Relaxed structures from a DFT study of these cases:
- tricarbonyl(trimethylenemethane)ruthenium adsorbed on a full inhibitor layer of diethyl sulfide (bound by Et2S → C2H5S* + C2H5*; 2.2 per nm²) on bare TiN(100)
- the reaction [C2H5S]* + Ru(tmm)(CO)3 → [C2H5S]Ru(tmm)(CO)2* + CO (Ru(tmm)(CO)3 = tricarbonyl(trimethylenemethane)ruthenium) at a full inhibitor layer of diethyl sulfide (bound by Et2S → C2H5S* + C2H5*; 2.2 per nm²) on bare TiN(100)
- the reaction Ru(tmm)(CO)3 → Ru(tmm)(CO)2* + CO* (Ru(tmm)(CO)3 = tricarbonyl(trimethylenemethane)ruthenium) at a full inhibitor layer of diethyl sulfide (bound by Et2S → C2H5S* + C2H5*; 2.2 per nm²) on bare TiN(100)
- tricarbonyl(trimethylenemethane)ruthenium adsorbed on a full inhibitor layer of diethyl sulfide (bound by Et2S → C2H5S* + C2H5*; 2.2 per nm²), less one molecule per cell, on bare TiN(100)
- the reaction Ru(tmm)(CO)3 → Ru(tmm)(CO)2* + CO* (Ru(tmm)(CO)3 = tricarbonyl(trimethylenemethane)ruthenium) at a full inhibitor layer of diethyl sulfide (bound by Et2S → C2H5S* + C2H5*; 2.2 per nm²), less one molecule per cell, on bare TiN(100)
- the reaction [C2H5S]* + Ru(tmm)(CO)3 → [C2H5S]Ru(tmm)(CO)2* + CO (Ru(tmm)(CO)3 = tricarbonyl(trimethylenemethane)ruthenium) at a full inhibitor layer of diethyl sulfide (bound by Et2S → C2H5S* + C2H5*; 2.2 per nm²), less one molecule per cell, on bare TiN(100)

They can include metastable forms and reference structures, such as a clean host or a free molecule. Learned potentials proposed many of the starting structures, and made any amorphous part.

A slab (C23H46N80O3RuS4Ti80), relaxed in r2SCAN+rVV10 with the first 80 atoms held:
237
Lattice="13.3585 0 0 0 13.3585 0 0 0 27.5" pbc="T T F"
N 0 0 6
N 6.679 0 6
Ti 4.676 0.668 6
Ti 11.355 0.668 6
N 2.672 1.336 6
N 9.351 1.336 6
Ti 0.668 2.004 6
Ti 7.347 2.004 6
N 5.343 2.672 6
N 12.023 2.672 6
Ti 3.34 3.34 6
Ti 10.019 3.34 6
N 1.336 4.008 6
N 8.015 4.008 6
Ti 6.011 4.676 6
Ti 12.691 4.676 6
N 4.008 5.343 6
N 10.687 5.343 6
Ti 2.004 6.011 6
Ti 8.683 6.011 6
N 0 6.679 6
N 6.679 6.679 6
Ti 4.676 7.347 6
Ti 11.355 7.347 6
N 2.672 8.015 6
N 9.351 8.015 6
Ti 0.668 8.683 6
Ti 7.347 8.683 6
N 5.343 9.351 6
N 12.023 9.351 6
Ti 3.34 10.019 6
Ti 10.019 10.019 6
N 1.336 10.687 6
N 8.015 10.687 6
Ti 6.011 11.355 6
Ti 12.691 11.355 6
N 4.008 12.023 6
N 10.687 12.023 6
Ti 2.004 12.691 6
Ti 8.683 12.691 6
Ti 0 0 8.112
Ti 6.679 0 8.112
N 4.676 0.668 8.112
N 11.355 0.668 8.112
Ti 2.672 1.336 8.112
Ti 9.351 1.336 8.112
N 0.668 2.004 8.112
N 7.347 2.004 8.112
Ti 5.343 2.672 8.112
Ti 12.023 2.672 8.112
N 3.34 3.34 8.112
N 10.019 3.34 8.112
Ti 1.336 4.008 8.112
Ti 8.015 4.008 8.112
N 6.011 4.676 8.112
N 12.691 4.676 8.112
Ti 4.008 5.343 8.112
Ti 10.687 5.343 8.112
N 2.004 6.011 8.112
N 8.683 6.011 8.112
Ti 0 6.679 8.112
Ti 6.679 6.679 8.112
N 4.676 7.347 8.112
N 11.355 7.347 8.112
Ti 2.672 8.015 8.112
Ti 9.351 8.015 8.112
N 0.668 8.683 8.112
N 7.347 8.683 8.112
Ti 5.343 9.351 8.112
Ti 12.023 9.351 8.112
N 3.34 10.019 8.112
N 10.019 10.019 8.112
Ti 1.336 10.687 8.112
Ti 8.015 10.687 8.112
N 6.011 11.355 8.112
N 12.691 11.355 8.112
Ti 4.008 12.023 8.112
Ti 10.687 12.023 8.112
N 2.004 12.691 8.112
N 8.683 12.691 8.112
Ti 4.7 0.624 10.228
Ti 11.358 0.68 10.209
N 2.68 1.334 10.237
N 9.345 1.336 10.243
Ti 0.65 1.998 10.208
Ti 7.326 1.975 10.22
Ti 3.36 3.352 10.212
Ti 10.047 3.363 10.238
N 1.333 4.016 10.245
Ti 6.006 4.708 10.249
Ti 12.652 4.673 10.232
N 10.689 5.351 10.243
Ti 2.04 6.034 10.228
N -0.001 6.674 10.248
N 6.683 6.682 10.227
Ti 4.655 7.325 10.249
Ti 11.338 7.353 10.249
N 2.674 8.021 10.236
Ti 0.676 8.679 10.226
Ti 7.342 8.672 10.25
Ti 3.338 10.014 10.23
Ti 10.025 9.995 10.21
N 1.335 10.686 10.247
Ti 6.001 11.379 10.236
Ti 12.695 11.351 10.219
N 4.003 12.014 10.245
N 10.678 12.023 10.24
Ti 2.018 12.68 10.227
Ti 8.637 12.673 10.228
N 0.001 0.001 10.259
N 5.344 2.669 10.254
N 12.023 2.669 10.269
N 8.018 4.007 10.25
N 4.011 5.34 10.271
Ti 8.71 6.027 10.257
N 9.344 8.021 10.279
N 5.341 9.349 10.257
N 12.03 9.346 10.256
N 8.006 10.677 10.273
N 6.678 13.355 10.25
Ti 2.681 1.318 12.226
Ti 9.333 1.318 12.24
N 0.723 2.031 12.245
Ti 1.344 4.004 12.228
Ti 8.036 3.995 12.237
Ti 13.355 6.684 12.238
N 10.068 10.039 12.222
Ti 10.697 12.014 12.225
N 11.289 0.633 12.259
N 4.669 0.663 12.341
N 7.355 2.029 12.315
Ti 5.34 2.705 12.276
N 3.328 3.316 12.27
N 6.028 4.65 12.34
Ti 6.68 6.657 12.325
N 0.683 8.665 12.297
N 7.287 8.672 12.285
Ti 5.328 9.339 12.262
N 3.33 10.028 12.317
Ti 1.317 10.695 12.254
N 12.701 11.395 12.303
N 1.979 12.699 12.325
N 8.68 12.673 12.349
Ti 13.347 0.043 12.369
Ti 12.031 2.633 12.37
N 10.023 3.321 12.368
N 12.705 4.665 12.359
Ti 4.008 5.315 12.423
N 1.998 6.011 12.36
N 8.712 6.006 12.352
N 4.662 7.336 12.358
N 11.368 7.369 12.406
Ti 9.338 8.074 12.376
Ti 8.015 10.672 12.404
N 6.008 11.346 12.415
Ti 6.668 -0.001 12.512
Ti 2.668 7.998 12.522
Ti 12.046 9.369 12.482
Ti 3.993 12.013 12.53
Ti 10.692 5.345 12.552
H 2.239 2.993 14.393
C 7.156 6.434 14.445
S 12.906 1.357 14.533
S 8.878 9.678 14.546
C 6.832 0.432 14.615
H 8.817 1.366 14.588
H 1.189 5.289 14.591
C 2.803 8.261 14.626
H 4.623 9.482 14.574
C 3.649 12.157 14.64
H 2.276 0.487 14.671
C 10.686 5.321 14.686
S 12.39 10.04 14.744
H 6.254 1.352 14.779
H 3.987 0.932 14.913
S 4.118 4.409 14.912
H 2.059 9.021 14.898
H 2.881 11.414 14.897
H 11.735 5.424 14.987
H 10.185 6.247 14.996
H 4.859 7.774 15.047
H 11.162 13.109 14.964
C 3.227 0.175 15.128
H 9.029 3.943 15.072
H 2.485 7.319 15.088
C 4.184 8.628 15.13
H 4.567 11.831 15.145
H 8.802 13.024 15.107
C 8.24 0.601 15.151
H 10.622 3.206 15.152
C 2.475 3.662 15.231
H 13.302 7.224 15.156
H 6.753 8.77 15.234
H 6.308 13.008 15.171
C 10.067 4.119 15.383
O 7.632 6.199 15.445
C 1.346 4.647 15.463
C 11.688 0.489 15.579
H 11.019 8.262 15.582
H 0.418 4.107 15.671
C 7.573 9.272 15.746
H 6.579 11.179 15.773
H 10.954 1.217 15.926
C 11.947 8.718 15.928
H 6.906 3.13 16.043
H 2.606 3.015 16.099
C 13.038 7.685 16.114
H 3.038 0.217 16.208
H 8.272 0.966 16.186
H 4.204 8.956 16.175
H 1.56 5.308 16.3
H 8.006 8.554 16.445
H 13.119 12.45 16.401
H 10.047 4.224 16.474
H 0.589 8.125 16.522
C 7.068 10.501 16.473
H 4.856 1.899 16.688
H 12.702 6.889 16.784
C 12.375 13.167 16.75
H 11.73 9.226 16.87
C 6.848 3.664 16.986
H 7.884 11.044 16.952
H 6.344 10.211 17.237
H 7.712 4.254 17.26
Ru 4.872 4.713 17.29
H 11.639 12.625 17.349
H 12.868 0.542 17.39
C 5.492 6.472 17.448
C 4.832 2.468 17.609
O 5.922 7.509 17.723
C 6.017 3.143 18.02
C 3.233 5.126 18.106
H 4.132 2.135 18.366
O 2.299 5.355 18.744
C 5.834 4.038 19.129
H 6.667 4.659 19.44
H 5.142 3.758 19.914

A slab (C16H40N80S4Ti80), relaxed in r2SCAN+rVV10 with the first 80 atoms held:
220
Lattice="13.3585 0 0 0 13.3585 0 0 0 25" pbc="T T F"
N 0 0 6
N 6.679 0 6
Ti 4.676 0.668 6
Ti 11.355 0.668 6
N 2.672 1.336 6
N 9.351 1.336 6
Ti 0.668 2.004 6
Ti 7.347 2.004 6
N 5.343 2.672 6
N 12.023 2.672 6
Ti 3.34 3.34 6
Ti 10.019 3.34 6
N 1.336 4.008 6
N 8.015 4.008 6
Ti 6.011 4.676 6
Ti 12.691 4.676 6
N 4.008 5.343 6
N 10.687 5.343 6
Ti 2.004 6.011 6
Ti 8.683 6.011 6
N 0 6.679 6
N 6.679 6.679 6
Ti 4.676 7.347 6
Ti 11.355 7.347 6
N 2.672 8.015 6
N 9.351 8.015 6
Ti 0.668 8.683 6
Ti 7.347 8.683 6
N 5.343 9.351 6
N 12.023 9.351 6
Ti 3.34 10.019 6
Ti 10.019 10.019 6
N 1.336 10.687 6
N 8.015 10.687 6
Ti 6.011 11.355 6
Ti 12.691 11.355 6
N 4.008 12.023 6
N 10.687 12.023 6
Ti 2.004 12.691 6
Ti 8.683 12.691 6
Ti 0 0 8.112
Ti 6.679 0 8.112
N 4.676 0.668 8.112
N 11.355 0.668 8.112
Ti 2.672 1.336 8.112
Ti 9.351 1.336 8.112
N 0.668 2.004 8.112
N 7.347 2.004 8.112
Ti 5.343 2.672 8.112
Ti 12.023 2.672 8.112
N 3.34 3.34 8.112
N 10.019 3.34 8.112
Ti 1.336 4.008 8.112
Ti 8.015 4.008 8.112
N 6.011 4.676 8.112
N 12.691 4.676 8.112
Ti 4.008 5.343 8.112
Ti 10.687 5.343 8.112
N 2.004 6.011 8.112
N 8.683 6.011 8.112
Ti 0 6.679 8.112
Ti 6.679 6.679 8.112
N 4.676 7.347 8.112
N 11.355 7.347 8.112
Ti 2.672 8.015 8.112
Ti 9.351 8.015 8.112
N 0.668 8.683 8.112
N 7.347 8.683 8.112
Ti 5.343 9.351 8.112
Ti 12.023 9.351 8.112
N 3.34 10.019 8.112
N 10.019 10.019 8.112
Ti 1.336 10.687 8.112
Ti 8.015 10.687 8.112
N 6.011 11.355 8.112
N 12.691 11.355 8.112
Ti 4.008 12.023 8.112
Ti 10.687 12.023 8.112
N 2.004 12.691 8.112
N 8.683 12.691 8.112
Ti 4.7 0.642 10.233
Ti 11.353 0.674 10.219
N 2.677 1.33 10.239
N 9.339 1.333 10.247
Ti 0.646 1.992 10.203
Ti 7.319 1.988 10.229
Ti 3.36 3.344 10.21
Ti 10.047 3.355 10.232
N 1.33 4.015 10.241
N 8.02 4.003 10.241
Ti 6.001 4.675 10.209
Ti 12.647 4.671 10.232
Ti 2.034 6.034 10.229
Ti 8.736 6.004 10.218
N 6.688 6.689 10.24
Ti 4.636 7.343 10.221
Ti 11.359 7.351 10.248
N 2.674 8.023 10.244
N 9.353 8.016 10.243
Ti 0.686 8.678 10.229
Ti 7.358 8.725 10.228
N 5.344 9.354 10.25
Ti 3.341 10.019 10.243
Ti 10.023 10.008 10.222
Ti 12.69 11.35 10.233
Ti 5.998 11.384 10.242
N 4.002 12.021 10.243
N 10.674 12.023 10.246
Ti 2.015 12.674 10.229
Ti 8.627 12.661 10.23
N 6.675 0.004 10.251
N 5.34 2.67 10.272
N 12.022 2.665 10.269
N 4.01 5.34 10.26
N 10.693 5.347 10.251
N 0.006 6.673 10.252
N 12.03 9.347 10.261
N 1.334 10.684 10.254
N 8.008 10.686 10.263
N 13.356 13.354 10.263
Ti 2.673 1.319 12.223
Ti 9.331 1.326 12.243
N 0.718 2.032 12.233
Ti 1.338 4.009 12.215
Ti 8.033 4.016 12.24
Ti 6.687 6.682 12.206
Ti 10.68 12.011 12.233
N 11.289 0.636 12.278
N 7.341 2.037 12.33
N 3.284 3.309 12.253
N 6.071 4.705 12.264
N 8.68 6.024 12.324
Ti 0 6.681 12.251
N 4.693 7.33 12.333
Ti 9.365 8.016 12.256
N 0.697 8.658 12.301
N 7.338 8.666 12.331
Ti 5.341 9.342 12.259
N 3.34 10.025 12.325
N 10.032 10.012 12.303
Ti 1.314 10.691 12.269
N 12.68 11.389 12.345
N 1.983 12.697 12.343
N 8.674 12.686 12.333
Ti 13.337 0.031 12.371
N 4.663 0.676 12.363
Ti 12.034 2.627 12.368
Ti 5.329 2.735 12.363
N 10.025 3.314 12.354
N 12.698 4.666 12.391
Ti 4.029 5.318 12.374
N 2.01 6.002 12.389
N 11.365 7.346 12.379
N 5.995 11.359 12.368
Ti 6.658 0.02 12.519
Ti 10.687 5.324 12.523
Ti 2.688 7.993 12.521
Ti 12.038 9.378 12.451
Ti 8.012 10.68 12.49
Ti 3.99 12.009 12.547
S 12.994 1.376 14.53
H 8.767 1.48 14.53
H 9.773 8.729 14.529
C 6.886 0.343 14.627
H 8.705 3.704 14.599
S 4.743 4.172 14.568
C 10.324 5.185 14.65
C 2.979 8.238 14.635
H 4.824 9.438 14.556
H 0.338 7.568 14.713
C 3.744 12.059 14.667
H 2.392 0.4 14.828
H 2.751 2.835 14.766
H 8.111 8.074 14.796
S 12.511 9.651 14.796
H 6.199 1.16 14.878
H 8.163 5.378 14.868
H 2.279 9.035 14.924
S 8.157 10.479 14.862
H 2.991 11.299 14.919
H 11.004 0.123 15.006
H 11.131 4.553 15.045
H 1.917 5.182 15.033
H 5.062 7.721 14.981
C 8.282 0.67 15.118
H 4.109 0.805 15.052
C 8.962 4.662 15.085
H 10.472 6.185 15.073
H 2.64 7.324 15.135
C 4.389 8.575 15.097
C 8.849 8.814 15.131
H 4.691 11.711 15.098
H 6.52 12.802 15.135
H 8.925 13.149 15.085
C 3.346 0.048 15.246
H 12.017 7.335 15.235
C 3.267 3.535 15.433
C 12.899 7.961 15.366
C 11.792 0.56 15.625
C 2.308 4.62 15.888
H 8.303 1.056 16.144
H 4.442 8.892 16.146
H 12.318 13.093 16.11
H 10.668 2.332 16.155
H 8.89 4.443 16.158
H 3.193 0.022 16.332
H 3.626 2.95 16.282
H 1.462 4.174 16.417
C 11.214 1.524 16.646
H 2.799 5.334 16.551
C 9.216 8.581 16.587
H 9.6 7.566 16.725
C 0.01 7.936 16.81
H 0.906 8.545 16.939
H 9.985 9.289 16.897
H 0.242 6.912 17.114
H 12.008 1.971 17.247
H 8.343 8.709 17.227
H 10.527 1.004 17.317
H 12.592 8.323 17.472

A slab (C23H46N80O3RuS4Ti80), relaxed in r2SCAN+rVV10 with the first 80 atoms held:
237
Lattice="13.3585 0 0 0 13.3585 0 0 0 27.5" pbc="T T F"
N 0 0 6
N 6.679 0 6
Ti 4.676 0.668 6
Ti 11.355 0.668 6
N 2.672 1.336 6
N 9.351 1.336 6
Ti 0.668 2.004 6
Ti 7.347 2.004 6
N 5.343 2.672 6
N 12.023 2.672 6
Ti 3.34 3.34 6
Ti 10.019 3.34 6
N 1.336 4.008 6
N 8.015 4.008 6
Ti 6.011 4.676 6
Ti 12.691 4.676 6
N 4.008 5.343 6
N 10.687 5.343 6
Ti 2.004 6.011 6
Ti 8.683 6.011 6
N 0 6.679 6
N 6.679 6.679 6
Ti 4.676 7.347 6
Ti 11.355 7.347 6
N 2.672 8.015 6
N 9.351 8.015 6
Ti 0.668 8.683 6
Ti 7.347 8.683 6
N 5.343 9.351 6
N 12.023 9.351 6
Ti 3.34 10.019 6
Ti 10.019 10.019 6
N 1.336 10.687 6
N 8.015 10.687 6
Ti 6.011 11.355 6
Ti 12.691 11.355 6
N 4.008 12.023 6
N 10.687 12.023 6
Ti 2.004 12.691 6
Ti 8.683 12.691 6
Ti 0 0 8.112
Ti 6.679 0 8.112
N 4.676 0.668 8.112
N 11.355 0.668 8.112
Ti 2.672 1.336 8.112
Ti 9.351 1.336 8.112
N 0.668 2.004 8.112
N 7.347 2.004 8.112
Ti 5.343 2.672 8.112
Ti 12.023 2.672 8.112
N 3.34 3.34 8.112
N 10.019 3.34 8.112
Ti 1.336 4.008 8.112
Ti 8.015 4.008 8.112
N 6.011 4.676 8.112
N 12.691 4.676 8.112
Ti 4.008 5.343 8.112
Ti 10.687 5.343 8.112
N 2.004 6.011 8.112
N 8.683 6.011 8.112
Ti 0 6.679 8.112
Ti 6.679 6.679 8.112
N 4.676 7.347 8.112
N 11.355 7.347 8.112
Ti 2.672 8.015 8.112
Ti 9.351 8.015 8.112
N 0.668 8.683 8.112
N 7.347 8.683 8.112
Ti 5.343 9.351 8.112
Ti 12.023 9.351 8.112
N 3.34 10.019 8.112
N 10.019 10.019 8.112
Ti 1.336 10.687 8.112
Ti 8.015 10.687 8.112
N 6.011 11.355 8.112
N 12.691 11.355 8.112
Ti 4.008 12.023 8.112
Ti 10.687 12.023 8.112
N 2.004 12.691 8.112
N 8.683 12.691 8.112
Ti 4.701 0.642 10.23
Ti 11.356 0.679 10.211
N 2.68 1.336 10.241
N 9.342 1.334 10.244
Ti 0.655 1.999 10.207
Ti 7.318 1.984 10.229
N 5.343 2.667 10.219
Ti 3.369 3.349 10.228
Ti 10.045 3.362 10.237
N 1.337 4.015 10.242
N 8.016 4.004 10.247
Ti 12.654 4.668 10.23
N 10.691 5.346 10.243
Ti 2.039 6.03 10.226
Ti 8.715 6.006 10.237
N 0.007 6.674 10.247
Ti 4.653 7.333 10.247
Ti 11.352 7.342 10.241
N 2.678 8.024 10.248
N 9.349 8.012 10.246
Ti 0.684 8.682 10.222
Ti 7.346 8.699 10.247
Ti 3.338 10.021 10.236
Ti 10.013 10.004 10.22
Ti 6.004 11.374 10.236
Ti 12.687 11.358 10.219
N 4 12.022 10.241
N 10.672 12.023 10.24
Ti 2.01 12.681 10.225
Ti 8.63 12.661 10.221
N 6.677 13.355 10.241
N 13.356 0.003 10.256
N 12.024 2.666 10.267
Ti 5.995 4.683 10.257
N 4.011 5.341 10.267
N 6.684 6.682 10.268
N 12.026 9.347 10.261
N 5.342 9.351 10.258
N 1.33 10.688 10.258
N 8.007 10.677 10.264
Ti 2.678 1.332 12.239
Ti 9.33 1.327 12.236
N 0.722 2.035 12.244
Ti 1.343 4.005 12.223
Ti 8.046 4.018 12.239
Ti 0.007 6.683 12.237
Ti 10.679 12.017 12.222
N 11.288 0.638 12.263
N 4.674 0.657 12.322
N 7.367 2.001 12.306
Ti 5.352 2.679 12.298
N 3.329 3.322 12.322
N 6.031 4.685 12.346
N 8.696 6.006 12.348
Ti 6.676 6.661 12.324
N 4.676 7.339 12.339
Ti 9.365 8.006 12.265
N 0.695 8.653 12.29
N 7.34 8.668 12.325
Ti 5.342 9.355 12.281
N 10.037 10.01 12.305
N 3.319 10.056 12.282
Ti 1.291 10.693 12.287
N 12.671 11.41 12.294
N 1.969 12.703 12.323
N 8.68 12.678 12.326
Ti 13.343 0.043 12.365
Ti 12.032 2.629 12.367
N 10.026 3.317 12.376
N 12.709 4.665 12.37
Ti 3.989 5.333 12.405
N 1.994 6.017 12.373
N 11.375 7.356 12.379
Ti 12.034 9.377 12.413
N 5.994 11.352 12.366
Ti 10.712 5.323 12.535
Ti 2.678 8.026 12.507
Ti 8.028 10.662 12.494
Ti 3.974 12.041 12.516
Ti 6.672 13.333 12.511
H 4.554 10.039 14.347
C 5.906 2.971 14.399
H 2.28 0.686 14.541
S 12.948 1.344 14.534
H 8.597 8.056 14.474
C 6.88 0.073 14.637
H 8.62 1.424 14.608
H 1.998 3.421 14.557
O 6.713 6.629 14.633
H 5.233 8.403 14.603
C 3.054 8.474 14.568
C 3.652 12.342 14.63
C 10.625 5.283 14.676
S 12.694 9.947 14.689
H 3.989 1.131 14.834
H 10.119 8.982 14.775
H 10.927 0.12 14.933
H 8.487 4.997 14.914
H 2.257 9.136 14.931
C 4.416 9.078 14.865
S 8.195 10.402 14.861
H 2.889 11.613 14.938
C 3.218 0.382 15.039
H 6.045 0.673 15.008
H 9.426 3.505 15.022
S 3.909 4.79 14.99
H 11.563 4.84 15.034
H 10.635 6.336 14.984
H 0.407 7.832 14.982
H 6.696 12.416 15.002
H 1.023 5.709 15.076
H 2.94 7.504 15.069
C 9.082 8.83 15.095
H 8.941 13.111 15.144
C 8.211 0.562 15.173
O 6.666 3.16 15.227
H 4.576 12.07 15.152
C 9.426 4.569 15.276
C 2.32 4.016 15.425
H 12.072 7.762 15.488
C 12.983 8.361 15.542
C 11.747 0.457 15.574
C 6.142 6.359 15.629
C 1.252 4.993 15.869
H 4.59 9.351 15.91
H 12.252 12.922 15.946
H 2.971 0.469 16.106
H 0.335 4.457 16.127
H 8.163 0.921 16.207
H 2.525 3.279 16.205
H 10.725 2.209 16.334
H 9.38 4.628 16.372
C 9.036 8.368 16.543
C 11.232 1.319 16.712
H 1.592 5.555 16.74
H 9.56 7.415 16.658
H 8.005 8.238 16.878
Ru 4.981 5.781 16.957
C 0.052 8.566 16.984
H 0.974 9.145 17.043
H 9.515 9.107 17.187
H 10.525 0.758 17.326
H 12.056 1.646 17.349
C 3.963 7.322 17.323
H 5.421 2.968 17.432
H 0.228 7.602 17.469
H 12.635 9.094 17.542
H 7.016 3.853 17.685
C 5.937 3.863 17.758
O 3.391 8.204 17.793
H 3.345 3.874 18.345
C 3.885 4.768 18.637
C 5.311 4.704 18.714
C 5.96 5.966 18.921
H 7.04 6.006 18.855
H 3.356 5.445 19.296
H 5.5 6.692 19.581

A slab (C22H46N80O2RuS4Ti80), relaxed in r2SCAN+rVV10 with the first 80 atoms held:
235
Lattice="13.3585 0 0 0 13.3585 0 0 0 27.5" pbc="T T F"
N 0 0 6
N 6.679 0 6
Ti 4.676 0.668 6
Ti 11.355 0.668 6
N 2.672 1.336 6
N 9.351 1.336 6
Ti 0.668 2.004 6
Ti 7.347 2.004 6
N 5.343 2.672 6
N 12.023 2.672 6
Ti 3.34 3.34 6
Ti 10.019 3.34 6
N 1.336 4.008 6
N 8.015 4.008 6
Ti 6.011 4.676 6
Ti 12.691 4.676 6
N 4.008 5.343 6
N 10.687 5.343 6
Ti 2.004 6.011 6
Ti 8.683 6.011 6
N 0 6.679 6
N 6.679 6.679 6
Ti 4.676 7.347 6
Ti 11.355 7.347 6
N 2.672 8.015 6
N 9.351 8.015 6
Ti 0.668 8.683 6
Ti 7.347 8.683 6
N 5.343 9.351 6
N 12.023 9.351 6
Ti 3.34 10.019 6
Ti 10.019 10.019 6
N 1.336 10.687 6
N 8.015 10.687 6
Ti 6.011 11.355 6
Ti 12.691 11.355 6
N 4.008 12.023 6
N 10.687 12.023 6
Ti 2.004 12.691 6
Ti 8.683 12.691 6
Ti 0 0 8.112
Ti 6.679 0 8.112
N 4.676 0.668 8.112
N 11.355 0.668 8.112
Ti 2.672 1.336 8.112
Ti 9.351 1.336 8.112
N 0.668 2.004 8.112
N 7.347 2.004 8.112
Ti 5.343 2.672 8.112
Ti 12.023 2.672 8.112
N 3.34 3.34 8.112
N 10.019 3.34 8.112
Ti 1.336 4.008 8.112
Ti 8.015 4.008 8.112
N 6.011 4.676 8.112
N 12.691 4.676 8.112
Ti 4.008 5.343 8.112
Ti 10.687 5.343 8.112
N 2.004 6.011 8.112
N 8.683 6.011 8.112
Ti 0 6.679 8.112
Ti 6.679 6.679 8.112
N 4.676 7.347 8.112
N 11.355 7.347 8.112
Ti 2.672 8.015 8.112
Ti 9.351 8.015 8.112
N 0.668 8.683 8.112
N 7.347 8.683 8.112
Ti 5.343 9.351 8.112
Ti 12.023 9.351 8.112
N 3.34 10.019 8.112
N 10.019 10.019 8.112
Ti 1.336 10.687 8.112
Ti 8.015 10.687 8.112
N 6.011 11.355 8.112
N 12.691 11.355 8.112
Ti 4.008 12.023 8.112
Ti 10.687 12.023 8.112
N 2.004 12.691 8.112
N 8.683 12.691 8.112
N 6.676 0.003 10.246
Ti 4.696 0.634 10.225
Ti 11.353 0.67 10.218
N 2.676 1.332 10.233
N 9.341 1.333 10.248
Ti 0.646 1.992 10.204
Ti 7.322 1.984 10.223
Ti 3.361 3.348 10.204
Ti 10.047 3.357 10.231
N 1.333 4.016 10.238
N 8.018 4.004 10.245
Ti 6.003 4.698 10.234
Ti 12.651 4.672 10.224
N 10.694 5.347 10.244
Ti 2.038 6.04 10.229
Ti 8.723 6.007 10.231
N 0.007 6.675 10.247
Ti 4.655 7.338 10.243
Ti 11.359 7.353 10.249
N 2.678 8.024 10.244
N 9.351 8.014 10.249
Ti 0.678 8.682 10.229
Ti 7.347 8.7 10.239
Ti 3.345 10.015 10.237
Ti 10.015 10.008 10.23
N 1.334 10.686 10.247
Ti 12.684 11.345 10.232
Ti 6.004 11.381 10.238
N 4.001 12.019 10.239
N 10.673 12.02 10.246
Ti 2.011 12.679 10.223
Ti 8.633 12.662 10.227
N 5.343 2.671 10.259
N 12.022 2.664 10.269
N 4.011 5.343 10.259
N 6.688 6.686 10.256
N 12.024 9.348 10.266
N 5.345 9.352 10.258
N 8.005 10.68 10.259
N 13.354 13.353 10.26
Ti 2.672 1.32 12.218
Ti 9.332 1.33 12.244
N 0.721 2.032 12.24
N 3.308 3.315 12.249
Ti 1.339 4.009 12.209
Ti 8.031 4.014 12.231
Ti 0.006 6.688 12.241
Ti 10.678 12.006 12.237
N 11.287 0.634 12.274
N 4.663 0.674 12.341
N 7.344 2.035 12.312
Ti 5.328 2.712 12.303
N 6.043 4.677 12.328
N 12.718 4.664 12.343
N 8.71 6.004 12.348
Ti 6.689 6.672 12.309
Ti 9.364 8.012 12.257
N 0.688 8.668 12.31
N 7.349 8.669 12.314
Ti 5.34 9.345 12.275
N 3.333 10.036 12.309
N 10.012 10.014 12.325
Ti 1.321 10.693 12.253
N 12.689 11.384 12.338
N 1.98 12.699 12.328
N 8.673 12.686 12.324
Ti 13.338 0.032 12.372
Ti 12.038 2.619 12.364
N 10.017 3.315 12.367
Ti 4.014 5.32 12.367
N 2.004 6.009 12.38
N 4.683 7.334 12.353
N 11.372 7.353 12.394
N 5.987 11.37 12.354
Ti 6.66 0.018 12.498
Ti 10.715 5.316 12.525
Ti 2.684 8.004 12.523
Ti 12.038 9.372 12.487
Ti 8.001 10.686 12.493
Ti 3.992 12.023 12.531
S 12.971 1.351 14.534
H 8.724 1.568 14.549
H 2.307 2.868 14.532
O 6.842 6.663 14.511
H 4.615 9.735 14.472
C 6.866 0.402 14.597
C 10.912 5.063 14.647
C 2.943 8.325 14.612
H 8.569 8.279 14.609
C 3.719 12.17 14.649
H 2.364 0.514 14.717
S 4.323 4.124 14.741
H 6.194 1.245 14.8
H 11.421 4.103 14.795
H 1.54 5.27 14.838
S 12.359 9.896 14.812
S 7.823 10.557 14.847
H 2.138 9.011 14.908
H 2.963 11.421 14.92
H 10.966 0.115 14.991
H 4.077 0.932 14.982
H 8.88 4.383 15.047
H 11.612 5.823 15.01
H 5.069 8.09 14.961
C 4.297 8.849 15.049
H 8.909 13.19 14.968
C 8.267 0.706 15.083
H 0.324 7.207 15.124
H 2.733 7.365 15.101
H 4.658 11.842 15.112
H 6.468 12.894 15.137
C 3.309 0.178 15.171
H 9.852 9.377 15.185
C 2.705 3.512 15.323
C 8.806 9.099 15.307
C 9.618 5.099 15.437
C 6.395 6.06 15.42
H 9.143 6.081 15.395
H 11.262 7.835 15.42
C 11.76 0.532 15.616
C 1.702 4.589 15.679
H 0.744 4.129 15.939
C 12.061 8.427 15.867
H 8.314 1.002 16.136
C 13.293 7.574 16.079
H 4.32 9.21 16.084
H 12.274 13.047 16.082
H 10.647 2.301 16.187
H 2.902 2.86 16.174
H 3.113 0.185 16.251
H 6.445 2.361 16.53
H 9.755 4.849 16.499
H 2.039 5.191 16.523
H 0.739 8.134 16.556
C 11.196 1.483 16.657
Ru 5.496 5.055 16.66
H 13.055 6.705 16.7
C 8.502 8.651 16.726
H 7.894 3.468 16.802
H 7.452 8.373 16.834
H 11.69 8.809 16.821
C 6.845 3.266 16.97
H 9.116 7.788 17
C 4.266 6.367 17.237
H 10.514 0.955 17.327
H 11.998 1.918 17.257
H 8.712 9.458 17.43
O 3.572 7.135 17.74
H 4.412 2.654 17.829
C 6.225 3.784 18.144
C 4.818 3.574 18.233
H 7.707 5.356 18.37
C 6.668 5.092 18.53
H 4.27 4.018 19.056
H 6.175 5.59 19.355
